DFT results

Task: estimate the r²SCAN+rVV10 result for monoclinic AlIn3N3As (Pm, #6).
Answer: density of electronic states g(E) within roughly 0.4 eV on either side of the Fermi level 0.132 states/eV per atom

Q: What does HISS give for a Sn-for-Al substitution (13-fold site) in trigonal IrAl2 intermetallic (P31m, #157) (1 in 36)?
A: The density of electronic states g(E) within roughly 0.4 eV on either side of the Fermi level is 0.167 states/eV per atom.